Formula  Space group  Case  Theory  Remark  Result
WGeSi  I4mm  -  DFT-PBE  -  bulk modulus 196 GPa
TiRuO4  P-421m, no. 113  (100) facet, film thickness 7.0 Å  r2SCAN+SOC  -  calculated band gap 0.00 eV
ordered Si0.125Ge0.875  P-43m, no. 215  -  DFT-PBE  doubtful  elastic Debye temperature 349.4 K
Pt3Se4Te2  P3m1, no. 156  -  DFT-PBE  -  density of states within about 0.4 eV of the Fermi level 0.304 states/eV per atom
TiSn3S7Se  -  two-dimensional structure  DFT-PBEsol  doubtful  electron affinity 5.98 eV
SnPtSe2S2  -  two-dimensional structure  DFT-HSE06  -  electron affinity 4.56 eV
Si7C4Ge3  Imm2  N substituting for C (site 1 of 2), 12.5% N  DFT-PBE  -  density of states within about 0.4 eV of the Fermi level 0.143 states/eV per atom
HfZrN2  P4/mmm  (110) surface, 11.4 Å film  DFT-PBE  -  work function 2.30 eV
TiTaAl4  Amm2, no. 38  Ga_Al center (site 2 of 4), on 1 of 24 sublattice sites  DFT-PBEsol  -  density of states within about 0.4 eV of the Fermi level 0.428 states/eV per atom
ordered WS0.75Se1.25  P3m1, no. 156  neutral V_W center (site 2 of 4), 36-atom supercell  DFT-PBE  -  calculated gap between filled and empty levels 0.000 eV
W12TaMo  P-1, no. 2  -  GFN1-xTB (tight binding)  -  bulk modulus 292 GPa
PtSSe  P-3m1, no. 164  neutral Pt_i center, 24-site supercell, all Δμ = 0 relative to the elemental phases  PBE+D3(BJ)  -  defect formation energy 2.11 eV
TaMoN2  P-3m1, no. 164  (10-10) facet, film thickness 7.5 Å  DFT-PBEsol  -  density of states within about 0.2 eV of the Fermi level 0.419 states/eV per atom
thorium tritelluride  P21/m, no. 11  two-dimensional structure, thickness 1 layer  r2SCAN+D3(BJ)  -  calculated smallest direct gap 1.216 eV
RuIrCo  Imm2, no. 44  -  DFT-PBE  -  energy of formation 0.02 eV per atom
Heusler Co2FeSi  -  neutral V_Fe center, 32-atom supercell  DFT-PBEsol  -  net spin moment of the cell 37.71 μB; largest spin moment on one atom 2.762 μB